DFT results

PBEsol gives a niobium-for-tantalum substitution (NbTa) (site 1 of 2) in LaYTa2O8 (space group No. 3) (1 in 4) a substitution energy of 0.4 eV.
PBE+D3(BJ) predicts that a sheet of NdLaTe6 (space group Amm2) (1 layer) (remark: doubtful) has a cleavage energy Ecl of 0.5 J m⁻².
MACE-MPA-0 (machine-learned potential) gives a neutral platinum-on-germanium antisite (PtGe) in ordered PtGe0.5Si0.5 (space group No. 99) (32-atom cell, from the pure elements) a defect formation enthalpy ΔHf of 0.8 eV.
LDA gives Hf substituting for La in LaN3O6 (space group R3m) (1 in 5) (remark: doubtful: the moment doesn't fit the electron count, so bands are partly filled on this k-mesh) a net μ_spin per cell of 0.806 μB and a maximum site-projected spin moment of 0.046 μB.
LDA predicts that the (100) surface of ZrCuSiAs (space group P4/nmm) (7.3 Å film) has a density of states within about 0.2 eV of the Fermi energy of 0.513 states/eV per atom.
rev-vdW-DF2 gives an atomically thin sheet of ordered MoS1.5Se0.5 (space group No. 8) (2 layers) an average nearest-neighbor distance of 2.428 Å, a distance between the outermost atomic planes of 9.585 Å and a mean layer spacing of 6.292 Å.
PBE gives ZrMnAuIn (space group No. 99) a magnetic moment of 0.7 μB/atom.
PBE gives PdCoO2 delafossite(11-20) (8.6 Å film) a density of states within about 0.2 eV of the Fermi energy of 0.491 states/eV per atom.
r2SCAN gives the (10-10) surface of wurtzite CdTe (space group P63mc) (4.0 Å film) a CBM depth below vacuum of 3.4 eV. Measurements on CdTe (F-43m) find an electron affinity of 4.28 eV (p-type).
r2SCAN predicts that In2AuSb3 (space group Cm) has a density of states within about 0.4 eV of the Fermi energy of 0.453 states/eV per atom.
vdW-DF-C09 gives VSnO4(100) (space group No. 65) (6.5 Å film) a CBM depth below vacuum of 6.2 eV.
MACE-MPA-0 (machine-learned potential) gives a neutral vacant molybdenum site (VMo) (next to 2 S, 2 Se and 2 Te) in a sheet of Mo3SSe3Te2 (27-atom cell, from the pure elements) a defect formation enthalpy ΔHf of 3.2 eV.
PBE predicts that an atomically thin sheet of W3Te2S4 has a valence band maximum below the vacuum level of 5.0 eV.
LDA predicts that the (001) surface of CrB (space group Cmcm) (4.3 Å film) has a density of states within about 0.2 eV of the Fermi energy of 0.785 states/eV per atom, a spin polarisation in the vicinity of the Fermi level of 23.54 % and a maximum site-projected spin moment of 1.265 μB.
WC predicts that BaReO3 (space group Pm-3m) has a density of states within about 0.4 eV of the Fermi energy of 0.568 states/eV per atom.
PET-OMat-S+D3(BJ) (machine-learned potential) predicts that a neutral Br vacancy in SbSBr (space group Pnma) (24-atom cell, from the pure elements) has a defect formation enthalpy ΔHf of 2.4 eV.
PBEsol predicts that Sc2TiSiO7 (space group No. 8) has an isotropic shear modulus μ (Hill approximation) of 57.58 GPa, a Young's modulus (Voigt–Reuss–Hill average) of 152.7 GPa, an ω_max(Γ) of the simulation cell of 994.7 cm⁻¹, an energy of mixing ΔE_mix (reference states: Sc2Si2O7 and Sc2Ti2O7, both in space group C2/m) of 7.622 meV per atom, an isotropic Poisson ratio (VRH) of 0.326 and an isotropic aggregate VP of 8.066 km/s.
BLYP predicts that TiTaCN(11-20) (space group No. 160) (6.1 Å film) has an electron work function of 3.2 eV.
PET-OMat-S (machine-learned potential) gives niobium diselenide (space group No. 194) (remark: doubtful: it includes the strain energy of another functional's geometry) an E_form of -0.8 eV atom⁻¹.
HSE06@PBE gives ordered Mg0.75Zn0.25O (space group No. 25) (under +0.75% of biaxial strain in the (010) plane ({0001} on the underlying hexagonal axes)) a theoretical widest band gap in the vicinity of the Fermi level of 3.583 eV and a theoretical ε(lowest unoccupied) − ε(highest occupied) of 3.583 eV.
LDA predicts that Ti2VCN2(010) (space group No. 71) (6.2 Å film) has a density of states within about 0.2 eV of the Fermi energy of 0.430 states/eV per atom.
PBE gives ordered Hf0.5Zr0.5O2(100) (space group No. 59) (5.4 Å film) a CBM depth below vacuum of 2.3 eV.
PBEsol predicts that Ti2TaMoC4 (space group No. 8) has a density of states within about 0.4 eV of the Fermi energy of 0.355 states/eV per atom.
SCAN predicts that GaAl2(001) (space group No. 139) (11.7 Å film) (remark: doubtful) has a density of states within about 0.2 eV of the Fermi energy of 0.382 states/eV per atom.
PBE predicts that Ta2Nb2C3 (space group R3m) has a lattice parameter a of 3.133 Å and a lattice parameter c of 30.75 Å.
TPSS gives a tin-for-aluminum substitution (SnAl) (12-fold site) in Ti6Pt7Al16 (space group No. 225) (1 in 16) a density of states within about 0.4 eV of the Fermi energy of 0.375 states/eV per atom.
PBE gives NaCu4SO3 (space group No. 156) a mean atomic volume of 13 Å³/atom.
PBEsol predicts that the (001) surface of rock-salt PbSe (space group Fm-3m) (6.2 Å film) has a CBM depth below vacuum of 3.3 eV. Experiment gives PbSe (Fm-3m) an electron affinity of 4.2 eV.
rigid-ion Morse (force field) predicts that CoNiTi2O6 (space group No. 146) (remark: not the ground state) has a mean atomic volume of 10 Å³/atom.
optB88-vdW gives the (010) surface of brookite TiO2 (space group Pbca) (13.9 Å film) (remark: doubtful: it includes the strain energy of another functional's geometry) a surface energy γ of 1.3 J m⁻². Experiment gives TiO2 (brookite, Pbca) a mean surface energy of 1 J/m² (calorimetry).
r2SCAN+D3(BJ) gives a sheet of HfTaTe4 (space group P2/m) (2 layers) an electron work function of 4.6 eV.
PW91 gives a lead-for-indium substitution (PbIn) in half-Heusler LiInSn (1 in 8) (remark: doubtful: it includes the strain energy of another functional's geometry) a substitution energy of 0.6 eV.